Simulation summary

compound	symmetry	case	method	remark	energy relative to the P-3m1 ordering with 33% unlike pairs [meV atom⁻¹]
Sr₂MgTe₃	No. 164	P-3m1 atomic arrangement with 17% mixed pairs	HSE06 hybrid DFT	-	5.294
Sn3SeTe2	P-3m1	P-3m1 order with 17% unlike pairs	DFT-LDA	doubtful: it includes the strain energy of another functional's geometry	1.223
BaSn2Te3	P-3m1	P-3m1 order with 17% unlike pairs	PET-OMAD-S (machine-learned potential)	-	-15.48
Ba2PbS3	P-3m1	P-3m1 order with 17% unlike pairs	r2SCAN meta-GGA	-	0.502
Ba3OS2	P-3m1	P3m1 order with 33% unlike pairs	r2SCAN meta-GGA	-	0.000
Pb₃S₂Te	No. 164	P3m1 atomic arrangement with 33% mixed pairs	B1WC	doubtful: it includes the strain energy of another functional's geometry	0.492
Sn3S2Se4	P-3m1	P-3m1 order with 17% unlike pairs	DFT-LDA	doubtful: it includes the strain energy of another functional's geometry	-0.121